Calculated properties

At the DD-RSH-CAM level, SrPb2Ti3O9 (Pm) shows a calculated largest energy gap near the Fermi level of 4.082 eV and a calculated highest occupied to lowest unoccupied eigenvalue gap of 4.082 eV.
According to DSH, a $\mathrm{Al_{Pb}}$ center in orthorhombic cesium lead chloride (Pnma) (25% Al-doped) (remark: doubtful: the k-mesh, or the interpolation on it, may be too coarse) has a calculated largest energy gap near the Fermi level of 2.989 eV, a total spin moment m$_s$ of the cell of 0.000 μ_B and a highest spin magnetic moment among all atomic sites of 0.000 μ_B.
According to HSE, a $\mathrm{Sn_{Sb}}$ center (site 2 of 3) in Al$_6$AsSb$_5$ (C2) (substituted fraction x = 1/20) has a calculated largest energy gap near the Fermi level of 1.412 eV and a calculated highest occupied to lowest unoccupied eigenvalue gap of 0.000 eV.
At the DD-r2SCANH level, a $\mathrm{Na_{Cu}}$ center (site 1 of 2) in kesterite copper zinc germanium sulfide (I$\bar{4}$) (substituted fraction x = 1/10) shows a calculated largest energy gap near the Fermi level of 2.026 eV and a calculated highest occupied to lowest unoccupied eigenvalue gap of 2.026 eV. Measurements on undoped Cu2ZnGeS4 (kesterite, I-4) find a band gap of 1.85 eV (direct).